First-principles data

Compound; System; Functional; Remark; net spin moment of the cell at charge 0 [μB]; Shortest Si–Si internuclear distance across the vacancy with defect charge q = 0 [angstrom]; Maximum Hirshfeld spin moment on a single atom (Si), charge state 0 [μB]
an N vacancy near the interface of Si3N4 on Si(111); 3.2 Å into the amorphous Si3N4 from interface 1, at a site bonded to 3 Si; HSE06; one site in one model; 1; 2.53; 0.41